{"compound": "chalcopyrite lithium indium ditelluride", "space_group": "I4̄2d", "system": "(110) face, 6.9 Å slab", "method": "HSE06@PBE", "calculated direct band gap [eV]": 2.384, "measured": "bulk LiInTe2 (tetragonal, I-42d): band gap 1.5 eV (direct)"}
{"compound": "Hf₄S₅Se₃", "space_group": "Cm", "system": "2D form, thickness of 2 layers", "method": "r²SCAN+D3(BJ)", "calculated direct band gap [eV]": 1.219}
{"compound": "PbSSeSn", "space_group": "R3m", "system": "(112̄0) face, 8.4 Å slab", "method": "HSEsol", "calculated direct band gap [eV]": 1.532}
{"compound": "BiSbSeTe₂", "space_group": "R3m", "method": "HSE06@PBE", "remark": "doubtful: the gap is so narrow that the bands may be crossed or inverted", "calculated direct band gap [eV]": 0.040}